Crystal	Symmetry	System	Functional	Remark	Result
MoH2Cp adsorbed on Si-terminated Mo3Si(110)	-	-	rev-vdW-DF2	-	net charge of the adsorbed species by Bader analysis -0.04 e; ΔΦ_ads at an area of 1.35 nm² per adsorbate -0.62 eV; highest-frequency harmonic mode of the adsorbate 3163 1/cm
CH3NCH2 on the (0001) surface of cobalt	-	-	rev-vdW-DF2	this method missed its lab check	ΔE_ads (negative for stable adsorption) -1.50 eV; formation energy taking CH4(g), NH3(g) and H2(g) as reference states 1.61 eV
α-cristobalite SiO2(101) slab with 4.9 Si-H terminations per nm² of surface	-	reaction HfCl4 → HfCl3* + Cl* (opening one of the surface's Si-O bonds), 1.63 nm² periodic slab model	r²SCAN+rVV10	-	qB(reacting Si, TS) from Bader charge analysis 3.21 e; qB(reacting O, TS) from Bader charge analysis -1.57 e; qB(reacting Hf, TS) from Bader charge analysis 2.44 e; qB(reacting Cl, TS) from Bader charge analysis -0.77 e
surface dissociation step Ti(NH2)Cl4* + * → Ti(NH)Cl4* + H* on N/Ti-terminated TiN(100)	-	-	harmonic transition-state theory on r²SCAN+rVV10//rev-vdW-DF2	the same calculation in rev-vdW-DF2 missed its lab check on barriers	log10 kf(200 °C) in s⁻¹ -0.1; log10 kf(300 °C) in s⁻¹ 2.1; log10 kf(400 °C) in s⁻¹ 3.7; log10 of the reverse reaction rate per site in s⁻¹ at unit coverages and 300 °C 6.8
wurtzite ZnO	P63mc	P on O's site, charge -1	r2SCAN	-	off-centre shift of phosphorus relative to the lattice site 0.02 Å
WAs2 (tungsten diarsenide)	C2/m	structure optimized with r2SCAN, axes chosen so that a > c > b	r²SCAN + Boltzmann transport with a constant mean free path	this method missed its lab check; the bands' parts of the mean Hall coefficient nearly cancel, so unequal scattering could change even its sign; so anisotropic that a polycrystal's value can lie far from the mean	Hall carrier density at 295 K from the absolute value of the average Hall coefficient 4.64 ×10²² cm⁻³; Hall-effect mobility at 295 K per nm of carrier mean free path 0.573 cm²/(V s)
unsupported 8-cation-layer ZrO2 (110) slab cleaved from the monoclinic P21/c phase	-	after adsorption of 2 H2O per 39 Å² on each of the two surfaces	r²SCAN+rVV10	not checked against measurements	mean cation–anion bond length in cation layer 1 (numbered from the surface, average of the two faces) 2.124 Å; mean cation–anion bond length in cation layer 2 (numbered from the surface, average of the two faces) 2.149 Å; mean cation–anion bond length in cation layer 3 (numbered from the surface, average of the two faces) 2.140 Å; mean cation–anion bond length in cation layer 4 (numbered from the surface, average of the two faces) 2.143 Å
Mo(110) surface with a 1/2 ML (2×1) oxygen overlayer in threefold sites	-	surface Mo atom (bonded to O and 10 Mo, and to O of the adsorbate; 1.2 Å below the adsorbate-free surface's top heavy atom; one of 2 alike) beside reacted N2O (split into N2 (on Mo) and O (on Mo)), coverage = 0.89/nm2	r²SCAN ΔSCF on r²SCAN+rVV10 geometries	other products may be lower	Mo 3d5/2 core-level binding energy (CLBE, Fermi-level reference, aligned to one measured peak) 228.27 eV; Mo 3d5/2 binding energy shift relative to the substrate peak 0.37 eV; ΔBE_initial(Mo 3d5/2) vs. substrate peak 0.45 eV; ΔBE_final(Mo 3d5/2) vs. substrate peak -0.08 eV
zinc-blende boron nitride	-	interstitial H, charge-neutral, 1 unpaired spin	HSE06 (partly with r²SCAN force constants) + T-matrix	not checked against measurements; leaves out scattering by the defect's spin or reorientation; from a small supercell, whose images affect the defect strongly	phonon frequency at the scattering resonance 11 THz
dimer-reconstructed Ge(100)-(2×1) surface with each dimer atom capped by one Cl	-	etch step (*Ge)2GeCl2 → the surface without it + GeCl2(g) (GeCl2 leaving; once the site has reacted with 1 Cl2), in-plane supercell area: 1.28 nm2	HSE06-D3(BJ)//r²SCAN+rVV10	not checked against measurements; includes the strain of a crowded layer	reaction energy with the adsorbed products as the final state 0.72 eV
gas-phase reaction BiH2(OtBu) → BiH + tBuOH	-	-	transition-state theory on ωB97M(2)//PBE0-D3(BJ)	not checked against measurements; the products need a change of spin	decadic logarithm of k∞ in s⁻¹ at a temperature of 200 °C -3.1; decadic logarithm of k∞ in s⁻¹ at a temperature of 300 °C -0.3; decadic logarithm of k∞ in s⁻¹ at a temperature of 400 °C 1.8
gas-phase dissociative ionization e⁻ + SnMe3Ph → SnMe2Ph⁺ + CH3 + 2 e⁻	-	-	ωB97M-V//ωB97X-D3(BJ)	not checked against measurements	thermochemical threshold at 0 K 9.07 eV
amorphous HfO2 with 6.7 OH per nm²	-	reaction O-H* + Hf(NMe2)4 → O-Hf(NMe2)3* + HNMe2 (Hf(NMe2)4 = tetrakis(dimethylamido)hafnium) at a full inhibitor layer of (dimethylamino)trimethylsilane (bound by SiMe3(NMe2) + H* → SiC3H9* + C2H7N; 2.5 per nm²), less one molecule per cell,, 1.19 nm² cell	optB88-vdW//r²SCAN+rVV10	not checked against measurements; from a constrained structure, not a true saddle; one patch of a glass that a learned potential made	energy of the transition state with respect to the separated reactants -1.10 eV; shift of the transition-state energy by the inhibitor, inhibited less uninhibited surface, each at its best site 0.91 eV
dissociative electron attachment to gas-phase Mo(CO)(PF3) producing Mo(PF3)⁻ and CO	-	-	CCSD(T)//ωB97X-D3(BJ)	not checked against measurements; some of this molecule's thresholds have a large triples correction; a ground state's spin is unsure	thermochemical threshold at 0 K 0.71 eV
near-interface Si vacancy in SiO2/Si(110)	-	1.0 Å into the Si from interface 1, at a site bonded to 1 O + 3 Si	HSE06	one site in one model; includes a wider rearrangement of the stack; this method missed its lab check	trap energy ET − EV for the +1/0 transition, referenced to the Si valence band 0.11 eV; distance of the (+1/0) trap level below EC of Si 1.02 eV; +1/0 trap level above the valence band edge of amorphous SiO2 3.64 eV; separation between the amorphous SiO2 conduction-band edge and the +1/0 trap level, EC − Et 3.83 eV; trap energy ET − EV for the 0/-1 transition, referenced to the Si valence band 1.12 eV; distance of the (0/-1) trap level below EC of Si 0.01 eV
gaseous HfBr(NMe2)3	-	name: bromotris(dimethylamido)hafnium	B2GP-PLYP-D3(BJ)//ωB97X-D3(BJ)	not checked against measurements; the ion is at best metastable	negative-ion vertical detachment energy 0.88 eV